| Compound | Symmetry | Case | Method | Remark | Net spin moment of the cell [μB] | Largest spin moment on one atom [μB] |
|---|---|---|---|---|---|---|
| InGa<sub>3</sub>Te<sub>2</sub>S<sub>2</sub> | No. 156 | neutral Va<sub>Ga</sub> (site 2 of 3), 32-atom supercell | PBE+D4 | doubtful | 0.494 | 0.042 |
| MgTi2P2O10 | P21/c | neutral Ti interstitial, 30-atom cell | GGA-PBEsol | doubtful | 0.486 | 0.289 |
| Ga<sub>3</sub>BAs<sub>4</sub> | No. 215 | neutral H<sub>i</sub>, 32-atom supercell | GGA-PBE | - | 1 | 0.225 |
| HfSiO4 | I41/amd | As substituting for O, 1 in 24 | r2SCAN meta-GGA | - | 1 | 0.249 |
| GaAl<sub>3</sub>Sb<sub>2</sub>As<sub>2</sub> | No. 6 | neutral Va<sub>Al</sub> (site 3 of 3), 32-atom supercell | PBEsol+D3 | doubtful: the moment doesn't fit the electron count, so bands are partly filled on this k-mesh | 0.897 | 0.144 |
| NaBiSSe | No. 160 | neutral Va<sub>Na</sub>, 28-atom supercell | GGA-PBEsol | doubtful | 0.028 | 0.001 |
| ordered W<sub>0.25</sub>Mo<sub>0.75</sub>S<sub>2</sub> | No. 1 | Sc<sub>Mo</sub> (site 2 of 3), 1 in every 12 substituted | r2SCAN+D3(BJ)-ATM | doubtful | 0.444 | 0.091 |
| Föppl-structure LiO | - | F<sub>O</sub>, 1 in every 16 substituted | GGA-PBE | - | 0.996 | 0.250 |